Calculated properties

| crystal | space group | system | method | remark | result |
|---|---|---|---|---|---|
| 3C-silicon carbide | #216 | vacancy-B pair (V_Si–B_Si), 3C polytype, charge -1, spin 1, about Cs symmetry, nucleus: Si with 4 C at 1.84 to 1.90 Å, 3.73 Å from the atom with the most spin, mean of 2 alike | r2SCAN on HSE06 geometries | the ground state is unsure; may be spin-contaminated; the isotropic part lacks core polarization | ²⁹Si a_iso 14.8 MHz; ²⁹Si anisotropic hyperfine parameter b (with A∥ = a + 2b) 0.37 MHz |
| H diffusion along the Σ7 (0001) twist grain boundary in hcp Ru | - | - | DFT-r2SCAN | this method missed its lab check | segregation energy, E_seg, with respect to the most stable bulk site in Ru (negative for attraction) -0.21 eV |
| surface step NH₃* + I* → NH₂* + HI* on the Al/Cu-terminated (101) surface of θ-CuAl₂ | - | - | harmonic transition-state theory on rev-vdW-DF2 | this method missed its lab check on barriers; only an estimate, as no saddle converged | log10 k_fwd (s⁻¹ per site, unit coverages) at 200 °C -2.9; log10 k_fwd (s⁻¹ per site, unit coverages) at 300 °C -0.2; log10 k_fwd (s⁻¹ per site, unit coverages) at 400 °C 1.7; base-10 logarithm of the per-site reverse rate constant in s⁻¹ at 300 °C and unit coverages 10.1 |
| diamond cubic silicon | #227 | Ti interstitial defect, charge 0, spin 1, about C3v symmetry, nucleus: Si with 4 Si at 2.36 Å, 5.96 Å from the atom with the most spin, mean of 3 alike | DFT-HSE06 | the ground state is unsure; the isotropic part lacks core polarization | ²⁹Si A-tensor principal component of least magnitude 5.52 MHz; middle principal silicon-29 HFC value by magnitude 5.73 MHz; ²⁹Si A-tensor eigenvalue of greatest magnitude 5.82 MHz |
| Mo(CO)₆* dissociation to Mo(CO)₅* + CO* on β-Mo₂N(001) (Mo/N termination) | - | - | harmonic transition-state theory on optB88-vdW//rev-vdW-DF2 | the same calculation in rev-vdW-DF2 missed its lab check on barriers; only an estimate, as no saddle converged | log10(kf/s⁻¹) at 200 °C 9.2; log10(kf/s⁻¹) at 300 °C 9.8; log10(kf/s⁻¹) at 400 °C 10.3; base-10 logarithm of the per-site reverse rate constant in s⁻¹ at 300 °C and unit coverages -2.5; log10 of the reactive sticking probability at 300 °C 0.0 |
| CH₂CHNCCH₂/CoSi₂(110) with mixed Co/Si termination | - | - | rev-vdW-DF2 | this method missed its lab check; the surface itself rearranges | energy of adsorption (negative = exothermic) -2.99 eV; formation energy E_f with respect to gaseous CH₄, NH₃ and H₂ 4.06 eV |
| hafnium oxide | #29 | Sr-Sr pair (Sr_Hf–Sr_Hf), charge -1, spin 1/2, about C1 symmetry, nucleus: Hf with 7 O at 2.04 to 2.22 Å, 2.1 Å from the atom with the most spin | DD-PBE0 on HSE06 geometries | the electron may be partly the host's own | net unpaired spin inside the atomic Voronoi polyhedron -0.011 electrons |
| RuCl₂(CO)₃* + AlCl₂* → RuCl(CO)₃* + AlCl₃* on RuAl(110) (Al/Ru termination) | - | - | harmonic transition-state theory on RPBE//rev-vdW-DF2 | the saddle has no imaginary mode on a rigid slab | log10 k_fwd (s⁻¹ per site, unit coverages) at 200 °C 8.7; log10 k_fwd (s⁻¹ per site, unit coverages) at 300 °C 9.4; log10 k_fwd (s⁻¹ per site, unit coverages) at 400 °C 9.8; base-10 logarithm of the per-site reverse rate constant in s⁻¹ at 300 °C and unit coverages 5.7 |
| SiO₂(101) surface (α-cristobalite) bearing 4.9 OH/nm² as single silanols | - | reaction O-Mn(iPr-amd)* + H2O → O-Mn(OH)* + HiPr-amd (co-reactant's ligand exchange; following O-H* + Mn(iPr-amd)2 → O-Mn(iPr-amd)* + HiPr-amd; the grafted Mn is bonded to one O and one OH of the surface; iPr-amd = N,N'-diisopropylacetamidinato), 1.63 nm² simulation cell | transition-state theory on ωB97M-V//r2SCAN+rVV10 | r2SCAN+rVV10 missed its lab check on barriers; a higher saddle may lie on the way; a lower path may exist; the products lie above the transition state; the saddle may be that of another motion | log10 r (r in s⁻¹ per free site), from the gas phase at 1 Torr and 200 °C 4.8; log10 r (r in s⁻¹ per free site), from the gas phase at 1 Torr and 300 °C 4.6; log10 r (r in s⁻¹ per free site), from the gas phase at 1 Torr and 400 °C 4.4; log k (base 10, s⁻¹) referenced to the adsorbed state, T = 100 °C 7.3; log k (base 10, s⁻¹) referenced to the adsorbed state, T = 200 °C 8.9; log k (base 10, s⁻¹) referenced to the adsorbed state, T = 300 °C 9.9 |
| amorphous In-Ga-Zn-O (In:Ga:Zn = 4:1:1) | - | Zn atom (bonded to 4 O; 3.82 Å from the defect) at an O vacancy holding two H (charge +2; as one H on metal and a hydroxyl; the missing O was bonded to 3 In and 1 Zn; nearest metals In at 2.1 Å, In at 2.3 Å, Zn at 2.3 Å, In at 2.6 Å and Ga at 3.3 Å) | DFT-r2SCAN | such values missed their lab check; a learned potential made the glass | ⁶⁷Zn quadrupolar coupling constant C_Q -28.7 MHz; asymmetry parameter of the nuclear quadrupole interaction 0.69 |
| amorphous Ga₂O₃ | - | O atom (bonded to 3 Ga; 2.83 Å from the defect) at an O vacancy holding two H (charge +2; as one H on metal and a hydroxyl; the missing O was bonded to 3 Ga; nearest metals Ga at 1.7 Å, Ga at 2.1 Å, Ga at 2.9 Å, Ga at 3.3 Å and Ga at 3.4 Å) | LAK on r2SCAN geometries | such values missed their lab check; a learned potential made the glass | ¹⁷O quadrupole coupling C_Q (eQV_zz/h) 5.42 MHz |
| InAl3P4 | P-43m | interstitial Ru, an ordered alloy, with the pure elements as reservoirs | rev-vdW-DF2 with HSE06 band edges | a lower state may be missing; not checked against measurements | defect formation energy E^f for a mid-gap Fermi level 2.64 eV; lowest-formation-energy charge state at midgap 1 e |
| gaseous acetone | - | C atom (bonded to 3 H and C; one of 2 alike), isolated-molecule calculation | CCSD(T) with a fixed core hole on r2SCAN+rVV10 geometries | - | C 1s XPS peak shift in binding energy, referenced to C with 4 bonded H neighbours in CH₄ vapour 0.29 eV |
| bare Cu(111) | - | Zr atom (bonded to 4 N, and to Cu of the surface) of intact adsorbed Zr(NEtMe)4, coverage 0.67 per nm² | r2SCAN ΔSCF on r2SCAN+rVV10 geometries | its lab check passed, but had no case like this; its calibration, in a metal, may not carry over; less sure for a transition metal in a compound | Zr 3d5/2 binding energy (referenced to the Fermi level, calibrated to one measured line) 180.52 eV |
| disilicon dinitride oxide | - | lattice N atom given an initial recoil energy, sinoite structure, c < b < a, PKA bonded to 3 Si, 200-atom supercell, 0 K, recoil away from a neighbor about 3° off their bond axis, 60° from the direction to a bonded neighbor, 14° from the c axis, impact parameter 1.1 Å with the N atom 2.5 Å ahead | r2SCAN molecular dynamics | not checked against measurements | stored defect energy after relaxation (15.7 eV PKA) 8.76 eV; stored defect energy after relaxation (17.2 eV PKA) 8.76 eV |
| amorphous In-Ga-Zn-O (In:Ga:Zn = 1:4:1) | - | Ga atom (bonded to 5 O; 2.83 Å from the defect) at interstitial H (charge +1; as a hydroxyl; nearest metals Ga at 2.5 Å, Ga at 2.5 Å, Ga at 2.8 Å, Ga at 2.8 Å and In at 3.0 Å) | HSE06 on r2SCAN geometries | such values missed their lab check; a learned potential made the glass | ⁷¹Ga NMR quadrupolar coupling parameter C_Q 16.4 MHz |
| the reaction cyclo[CH(SiH2)CHCHCHCH]* → cyclo[CH(SiH)CHCHCHCH]* + H* on Si/Ti-terminated Ti5Si3(0001) | - | - | harmonic transition-state theory on optB88-vdW//rev-vdW-DF2 | the same calculation in rev-vdW-DF2 missed its lab check on barriers; the program warned about an electronic state; the barrier may be too low, as DFT didn't follow the whole path | log10(kf/s⁻¹) at 200 °C 6.7; log10(kf/s⁻¹) at 300 °C 7.9; log10(kf/s⁻¹) at 400 °C 8.8; base-10 logarithm of the per-site reverse rate constant in s⁻¹ at 300 °C and unit coverages 2.8 |
| SiF₂I₂(ads) → SiF₂I(ads) + I(ads) on NiSi(010) (Ni/Si termination, b < a < c) | - | - | r2SCAN+rVV10//rev-vdW-DF2 | the same calculation in rev-vdW-DF2 missed its lab check | ETS − EIS, with the adsorbed reactant as initial state 0.13 eV; ETS relative to the gas-phase reactant -0.55 eV |
| monoclinic (P21/c) Hf0.5Zr0.5O2 with Y on 6.25% of the cation sites and W on 3.12% of the cation sites | - | stress-free, one quasi-random Zr15Hf14Y2WO64 cell | DFT-HSE06 | not checked against measurements | calculated bandgap energy (counting any defect levels) 3.99 eV |
| arsenic triselenide | #12 | I-on-Se substitution, 4i site, CN = 3 (As), mean d = 2.58 Å | DD-RSH-CAM | - | distance between I and its nearest neighbor As in the +1 charge state 2.84 Å; off-centre displacement of the I atom at charge +1 0.31 Å; distance between I and its nearest neighbor As in the -1 charge state 2.90 Å; off-centre displacement of the I atom at charge -1 0.35 Å |
| zinc-blende boron arsenide | - | Ba-on-B substitution | G0W0 from r2SCAN + r2SCAN relaxation energies | not converged with the cell's size; not checked against measurements | (0/1+) CTL above the VBM 0.54 eV; (1−/0) CTL above the VBM 1.15 eV |
| Mn replacing Al at the Σ11(113)[1-10] symmetric tilt GB of L1_2-Al₃Sc | - | solute on the Al site 3.8 Å away from the interface plane, boundary area of 1.11 nm² per solute atom | DFT-r2SCAN | not checked against measurements | segregation energy E_seg (zero: solute substituting in bulk Al₃Sc, negative: bound) 0.03 eV |
| gas-phase ligand metathesis Sc(N(CH₃)₂)3 + Al(CH₃)₃ → Sc(N(CH₃)₂)2(CH₃) + Al(N(CH₃)₂)(CH₃)₂ | - | - | collision-limit rate theory on ωB97M-V//ωB97X-D3(BJ) | not checked against measurements; no saddle was found, and the real rate may be far lower; the pair may be trapped as a complex | log10 of an upper bound on the fraction of collisions that lead to reaction at 100 °C in the high-pressure limit -1.5; log10 of an upper bound on the fraction of collisions that lead to reaction at 200 °C in the high-pressure limit -1.1; log10 of an upper bound on the fraction of collisions that lead to reaction at 300 °C in the high-pressure limit -0.8; log10 of an upper bound on the fraction of collisions that lead to reaction at 400 °C in the high-pressure limit -0.6 |
| the reaction SiH2Br2* → SiHBr2* + H* on Si-terminated C49-TiSi2(021) (axes a < c < b) | - | - | harmonic transition-state theory on optB88-vdW//rev-vdW-DF2 | the same calculation in rev-vdW-DF2 missed its lab check on barriers; the path may rise further; only an estimate, as no saddle converged | log10(kf/s⁻¹) at 200 °C 7.4; log10(kf/s⁻¹) at 300 °C 8.2; log10(kf/s⁻¹) at 400 °C 8.7; base-10 logarithm of the per-site reverse rate constant in s⁻¹ at 300 °C and unit coverages 0.6; log10 of the reactive sticking probability at 300 °C -4.2 |
| clean β-Si₃N₄(0001) surface | - | O atom (bonded to H and O; donating an H bond to N) of intact adsorbed H2O2, surface coverage 0.67 nm⁻² | r2SCAN ΔSCF on r2SCAN+rVV10 geometries | not checked against measurements; the surface is metastable, as it has a lower form; at best metastable, as a reacted form is lower; less sure, as electrons probably drifted into a level that the hole pulls down | O 1s XPS chemical shift vs. O bonded to both H and O in the free H₂O₂ molecule -2.70 eV; screening part of the O 1s BE shift vs. the O with H and O neighbors in gaseous H₂O₂ -3.59 eV |
| O_i in a-In-Ga-Zn-O (In:Ga:Zn = 1:1:2) | - | where the defect of charge 0 is a peroxide species, first O coordinated to Ga at 1.93 Å and Zn at 2.04 Å, second to Ga at 1.89 Å and Zn at 1.97 Å, EF at the bottom of the conduction band, with respect to 1/2 O₂ | HSE06 (relaxed in HSE06) | a learned potential made the glass; not checked against measurements, and a related check on crystals missed; one site in one model; includes a lasting rearrangement of the glass | E_form, charge state 0 1.02 eV |
| breaking of the W-O bond in a cluster model of WO₃, WO₂(OH)-OWO₂OH, on reaction with HF₂⁻ in the aqueous phase | - | 3 additional explicit H₂O, etchant at 1 mol L⁻¹, path starting with binding of the new group at the metal center | PBE0-D3(BJ)/SMD//B3LYP-D4 | this method missed its lab check; includes the metal's uptake of water; the metal may hold too few waters; forms with a further bridge, which can be much lower, were left out | ΔGPC relative to isolated reactants (T = 25 °C) -56.3 kJ/mol |
| clean SnO₂(110) (rutile) | - | ligand transfer O* + COF2 → O-COF* + F*, which hands F to a top Sn atom (originally bonded to 5 O), in-plane supercell area: 1.29 nm2 | RPBE//r2SCAN+rVV10 | not checked against measurements; a barrierless path may exist; a higher saddle may lie on the way; sensitive to the slab's thickness; the saddle covers only a later part of the step; the saddle covers only part of the step | Eb,rev 1.73 eV |
| alpha-alumina | #167 | vacancy-Ga pair (V_O–Ga_Al), net spin moment: 0 μB for charge +2, 1 μB for charge +1, metastable defect configuration for charge +1 | DFT-HSE06 | one charge is never the lowest (negative U); such energies were too low in their lab check | vertical optical emission energy, conduction band to defect, charge +2 before capture 3.11 eV; vertical absorption energy for exciting an electron from the defect at charge +1 to the conduction band 6.15 eV; vertical emission energy for recombination of a valence band hole with the defect in charge state +1 1.97 eV; vertical optical ionization energy, hole to the valence band, initial charge state +2 5.00 eV |
| sandwich of non-crystalline SiO₂ between tungsten (110) slabs enriched in oxygen by 1.8 atoms per nm² | - | added O atom (bonded to 3 W at 1.99 to 2.13 Å; 1.2 Å outside the electrode's outer plane) at interstitial O (1.2 Å outside the electrode's outer plane) in a stack | LAK ΔSCF on r2SCAN geometries | atoms' shifts narrowly missed their lab check; one small model of the interface; the stack has a lower, rebuilt form; the oxide's binding energies are probably too high | O 1s BE (vs. EF, calibrated to one measured line) 530.33 eV |
| homogeneous gas-phase protolytic reaction between SiBr₄ and H₂O₂ producing SiBr₃OOH and HBr | - | - | ωB97M-V//ωB97X-D3(BJ) | this method missed its lab check on activation energies | enthalpy barrier at 298 K with respect to the free reactants on the singlet potential energy surface 87.8 kJ/mol |
| x = 1.75 composition of a-SiOₓ modeled by Si₄₀O₇₀ | - | reaction Si-O + HCl → Si-Cl + H-O of one molecule with one Si-O bond, attack on Si bonded to 4 O, cleaving one typical 1.63 Å bond to O that bridges 2 Si at 137° | r2SCAN on r2SCAN+rVV10 geometries | the same calculation in r2SCAN+rVV10 missed its lab check on reaction energies; the glass is a bond-switching model | energy change on reaction, starting from the free gas and the gas-free glass (negative when favoured) 1.18 eV |